Simulation summary

With HSE06, we obtain for the point defect Nb_Au in A15 AuTa3 (12.5% Nb doping) a density of states within about 0.4 eV of the Fermi energy of 0.794 states/eV per atom.
With r2SCAN, we obtain for the point defect Fe_Rh in NiRhCa2Ge2 (space group P-4m2, no. 115) (substituted fraction x = 1/4) a density of states within about 0.4 eV of the Fermi energy of 0.613 states/eV per atom, a spin polarization P close to the Fermi level of 1.29 %, a M_tot per cell of 4.563 Bohr magnetons and a highest spin moment of any atom of 2.575 Bohr magnetons.
With PBEsol+SOC, we obtain for Ni2CuAl3 (space group P4/mmm) a density of states within about 0.4 eV of the Fermi energy of 0.298 states/eV per atom.
Calculations on the point defect V_Sb (q = 0) (site 2 of 3) in AuPd3La2Sb4 (space group P-4m2, no. 115) (calculated in a cell of 30 atoms) with PBEsol yield a density of states within about 0.4 eV of the Fermi energy of 0.402 states/eV per atom.
With optB88-vdW, we obtain for the point defect Sb_Ge in Zn2Mg2BaGe2 (space group R-3m, no. 166) (substituted fraction x = 1/8) a density of states within about 0.4 eV of the Fermi energy of 0.242 states/eV per atom.
With SCAN, we obtain for a neutral Mg interstitial in Ba2Mg3Al (space group R-3m) (24-atom cell) a density of states within about 0.4 eV of the Fermi energy of 0.673 states/eV per atom.
With N12, we obtain for the point defect S_O in Rh2CuO4 (space group Fd-3m, no. 227) (substituted fraction x = 1/16) (remark: doubtful: the cells may differ in a second way, such as a distortion that only some of them made, so their differences needn't come from the stated change) a density of states within about 0.4 eV of the Fermi energy of 0.871 states/eV per atom and a spin polarization P close to the Fermi level of -13.33 %.
With r2SCAN+D3(BJ)+SOC, we obtain for the point defect B_i (q = 0) in PdZrMg (space group P31m, no. 157) (calculated in a cell of 27 atoms) (remark: doubtful: the average over energy may be far from the value at the Fermi level itself, and can even change the other way) a density of states within about 0.4 eV of the Fermi energy of 0.718 states/eV per atom.